Simulation summary

When a neutral Al vacancy (4-fold site) in SrAl4 (I4/mmm) (45-atom cell, Al-rich) is calculated with r2SCAN (remark: doubtful), the E_form is 1.21 eV.
We ran SCAN on a neutral vacant Pd site (Va_Pd) in rhombohedral PdCrO₂ (R3̄m, No. 166) (28 atoms per supercell, pure elements as reference) (remark: not the ground state; doubtful: it includes the strain energy of another functional's geometry) and found that its E_form is 1.85 eV.
When a neutral vacant Mo site (Va_Mo) (site 4 of 4) in monoclinic Mo₄Se₃Te₅ (Cm, No. 8) (24 atoms per supercell, pure elements as reference) is calculated with r2SCAN (remark: doubtful: it includes the strain energy of another functional's geometry), the E_form is 4.15 eV.
We ran PBE+D3(BJ) on a neutral vacant S site (Va_S) (site 1 of 4) in monoclinic TaWS₄ (Cm, No. 8) (36 atoms per supercell, pure elements as reference) and found that its E_form is 3.56 eV.
We ran r2SCAN on a neutral interstitial H atom (Hᵢ) in triclinic Hf₂Ti₄C₃N₃ (P1, No. 1) (24 atoms per supercell, pure elements as reference) and found that its E_form is 1.47 eV.
When a neutral I-on-Bi antisite (I_Bi) in demicheleite-(I) (BiSI) (24 atoms per supercell, pure elements as reference) is calculated with LDA (remark: doubtful: it includes the strain energy of another functional's geometry), the E_form is 2.15 eV.
When a neutral Ta-on-Sn antisite in Ba2TaSnO6 (P4/mmm) (40-atom cell, from the pure elements) is calculated with r2SCAN+rVV10+SOC (remark: doubtful: it includes the strain energy of another functional's geometry), the E_form is -2.82 eV.
We ran PBEsol on a neutral W-on-Pd antisite (W_Pd) in orthorhombic WPtPd (Imm2, No. 44) (biaxially strained by -1.2% in the (001) plane (ordered-cell indices), supercell of 27 atoms, chemical potentials of the pure elements) and found that its E_form is 1.13 eV.
When a neutral vacant Sc site (Va_Sc) (site 1 of 2) in rhombohedral LaGaSc₂O₆ (R3, No. 146) (40 atoms per supercell, pure elements as reference) is calculated with SevenNet-l3i5+D3(BJ) (machine-learned potential), the E_form is 11.52 eV.
We ran r2SCAN on a neutral Sn-on-Cu antisite (Sn_Cu) in NiAs-type SnCu (32-atom simulation cell, Cu-rich chemical potentials) (remark: doubtful: it includes the strain energy of another functional's geometry) and found that its E_form is 1.56 eV.
We ran PBE on a neutral interstitial H atom (Hᵢ) in CsCl-type CaTl (Pm3̄m, No. 221) (32-atom simulation cell, Tl-rich chemical potentials) and found that its E_form is 0.33 eV.
We ran LDA on a neutral vacant Sn site (Va_Sn) (4-fold site) in tetragonal ZrSn₂GeO₈ (I4̄, No. 82) (24 atoms per supercell, pure elements as reference) (remark: doubtful: it includes the strain energy of another functional's geometry) and found that its E_form is 10.96 eV.
When a neutral vacant Ti site (Va_Ti) in orthorhombic Pb₃ZrTi₂O₉ (Cmm2, No. 35) (30 atoms per supercell, pure elements as reference) is calculated with PBEsol, the E_form is 13.11 eV.
When a neutral Ta-on-Ti antisite (Ta_Ti) in trigonal TaNbTiN₃ (P3, No. 143) (36 atoms per supercell, pure elements as reference) is calculated with PBEsol, the E_form is 0.31 eV.
We ran PBEsol on a neutral vacant P site (Va_P) (site 2 of 2) in monoclinic Li₈P₂BrCl (P2/m, No. 10) (24 atoms per supercell, pure elements as reference) and found that its E_form is 3.43 eV.
We ran PBE+D3(BJ) on a neutral H interstitial in wurtzite AlN (P63mc) (36-atom cell, Al-rich) (remark: doubtful: it includes the strain energy of another functional's geometry) and found that its E_form is 2.71 eV.
We ran PET-OMat-S (machine-learned potential) on a neutral As vacancy in Mg3PAs (Pmm2) (30-atom cell, from the pure elements) and found that its E_form is 2.83 eV.
We ran LDA on a neutral interstitial H atom (Hᵢ) in monoclinic HfZr₂TiO₈ (Pm, No. 6) (24 atoms per supercell, pure elements as reference) (remark: doubtful: it includes the strain energy of another functional's geometry) and found that its E_form is 0.78 eV.
We ran PBE on a neutral vacant Te site (Va_Te) in rhombohedral SnGeSeTe (R3m, No. 160) (28 atoms per supercell, pure elements as reference) (remark: doubtful) and found that its E_form is 2.09 eV.
We ran PBE on a neutral Sb vacancy (next to 6 Se) in a sheet of Sb2Se2Te (under -1.5% of biaxial strain in its plane, 35-atom cell, from the pure elements) and found that its E_form is 1.71 eV.
When a neutral Si-on-Ta antisite in TaSi5C6 (P3m1) (48-atom cell, from the pure elements) is calculated with PET-OMAD-S (machine-learned potential), the E_form is -0.41 eV.
We ran PBEsol on a neutral vacant Mo site (Va_Mo) (site 2 of 2) in hexagonal MoN (P6₃/mmc, No. 194) (32-atom simulation cell, Mo-rich chemical potentials) and found that its E_form is 0.33 eV.
We ran PET-MAD-S 1.6 (machine-learned potential) on a neutral vacant S site (Va_S) (next to 1 Hf and 2 Zr) in a sheet of HfZr₂S₆ (27 atoms per supercell, pure elements as reference) and found that its E_form is 2.82 eV.
When a neutral K-on-Sb antisite (K_Sb) in orthorhombic K₂SbNbO₆ (Pmm2, No. 25) (40 atoms per supercell, pure elements as reference) is calculated with PET-OMat-S (machine-learned potential), the E_form is 6.79 eV.